LDA gives a neutral Cu antisite on the As site (Cu(As)) in CuCaAs (space group #109) (30-atom supercell) a density of states N(E) averaged over approximately EF ± 0.4 eV of 0.320 states/eV per atom.

HISS predicts that a F-on-O substitution (F(O)) (site 1 of 2) in La₆CN₂O₃ (space group #12) (16.7% F doping) has a density of states N(E) averaged over approximately EF ± 0.4 eV of 0.233 states/eV per atom.